Computed values

| compound | symmetry | theory | remark | result |
|---|---|---|---|---|
| BaCaSn | Pnma | HSE06 + spin-orbit coupling | - | undoped Seebeck coefficient (a, 900 K) 17 μV/K |
| cadmium(II) oxide | P3m1 | r²SCAN + spin-orbit coupling | The undoped crystal's own electrons and holes change the coefficient by 10 μV/K or more up to 10¹⁹ per cm³ at 300 K, up to 10²⁰ at 600 K and up to 10²⁰ at 900 K, and the second set's often at heavier doping and lower temperature too. Those values, of which some even have their sign reversed, hang on the gap, and on giving electrons and holes the same relaxation time. r2SCAN usually makes a gap too narrow. HSE06 gives these bands a gap of 1.04 eV | undoped Seebeck coefficient (c, 900 K) -126 μV/K |
| NiN2Se2 | C2/m | HSE06 + spin-orbit coupling | - | undoped Seebeck coefficient (300 K) 64 μV/K |
| WMoSeS3 | P3m1 | r²SCAN + spin-orbit coupling | The undoped crystal's own electrons and holes change the coefficient by 10 μV/K or more up to 10¹⁹ per cm³ at 900 K, and the second set's often at heavier doping and lower temperature too. Those values hang on the gap, and on giving electrons and holes the same relaxation time. r2SCAN usually makes a gap too narrow. HSE06 gives these bands a gap of 1.08 eV | undoped Seebeck coefficient (c, 600 K) 765 μV/K; undoped Seebeck coefficient (c, 900 K) 477 μV/K |
| Sr2Pd3P3 (strontium palladium phosphide) | Immm | r²SCAN + spin-orbit coupling | The undoped crystal's own electrons and holes change the coefficient by 10 μV/K or more up to 10²¹ per cm³ at 300 K, up to 10²¹ at 600 K and up to 10²¹ at 900 K, and the second set's often at heavier doping and lower temperature too. Those values, of which some even have their sign reversed, hang on the overlap, and on giving electrons and holes the same relaxation time. r2SCAN can close a real gap | undoped Seebeck coefficient (300 K) 0 μV/K; undoped Seebeck coefficient (600 K) -1 μV/K |
| Ca3Pb intermetallic | Pm-3m | HSE06 + spin-orbit coupling | - | undoped Seebeck coefficient (300 K) -18 μV/K; undoped Seebeck coefficient (600 K) -39 μV/K; undoped Seebeck coefficient (900 K) -56 μV/K |
| MgP2 (magnesium phosphide) | Cmce | HSE06 + spin-orbit coupling | - | undoped Seebeck coefficient (a, 600 K) -508 μV/K; undoped Seebeck coefficient (b, 600 K) -488 μV/K; undoped Seebeck coefficient (c, 600 K) -715 μV/K |
| rubidium tetrabromoaurate | P2_1/c | r²SCAN + spin-orbit coupling | The undoped crystal's own electrons and holes change the coefficient by 10 μV/K or more up to 10¹⁸ per cm³ at 900 K, and the second set's often at heavier doping and lower temperature too. Those values hang on the gap, and on giving electrons and holes the same relaxation time. r2SCAN usually makes a gap too narrow. HSE06 gives these bands a gap of 2.38 eV; The holes are so heavy that they may hop rather than move in bands, which the calculation assumes | undoped Seebeck coefficient (second, 900 K) -7 μV/K |
| WMo2Se6 (tungsten molybdenum selenide) | P3m1 | HSE06 + spin-orbit coupling | - | undoped Seebeck coefficient (a, 600 K) 187 μV/K; undoped Seebeck coefficient (c, 600 K) -1197 μV/K; undoped Seebeck coefficient (c, 900 K) -744 μV/K |
| Zn2In2S5 | P63mc | HSE06 + spin-orbit coupling | - | undoped Seebeck coefficient (c, 600 K) -783 μV/K |
| TeSe2 | P-3m1 | r²SCAN + spin-orbit coupling | The undoped crystal's own electrons and holes change the coefficient by 10 μV/K or more up to 10¹⁹ per cm³ at 300 K, up to 10²⁰ at 600 K and up to 10²⁰ at 900 K, and the second set's often at heavier doping and lower temperature too. Those values hang on the gap, and on giving electrons and holes the same relaxation time. r2SCAN usually makes a gap too narrow. HSE06 gives these bands a gap of 0.15 eV | undoped Seebeck coefficient (a, 300 K) -3 μV/K; undoped Seebeck coefficient (a, 900 K) 5 μV/K |
| MgZn4Se5 | P3m1 | r²SCAN + spin-orbit coupling | - | undoped Seebeck coefficient (a, 900 K) -778 μV/K; undoped Seebeck coefficient (c, 900 K) -1088 μV/K |
| Pb3O4 | Pbam | r²SCAN + spin-orbit coupling | - | undoped Seebeck coefficient (c, 600 K) -37 μV/K |
| KYTe2 (potassium yttrium telluride) | R-3m | HSE06 + spin-orbit coupling | - | undoped Seebeck coefficient (900 K) -41 μV/K |
| Yb3PbO | Pm-3m | HSE06 + spin-orbit coupling | - | undoped Seebeck coefficient (300 K) -11 μV/K; undoped Seebeck coefficient (600 K) -27 μV/K; undoped Seebeck coefficient (900 K) -30 μV/K |
| InSb3S6 | P2_1/m | r²SCAN + spin-orbit coupling | The undoped crystal's own electrons and holes change the coefficient by 10 μV/K or more up to 10¹⁸ per cm³ at 900 K, and the second set's often at heavier doping and lower temperature too. Those values hang on the gap, and on giving electrons and holes the same relaxation time. r2SCAN usually makes a gap too narrow. HSE06 gives these bands a gap of 1.73 eV | undoped Seebeck coefficient (best conducting, 600 K) -664 μV/K; undoped Seebeck coefficient (second, 600 K) 1004 μV/K; undoped Seebeck coefficient (third, 600 K) 329 μV/K; undoped Seebeck coefficient (third, 900 K) 177 μV/K |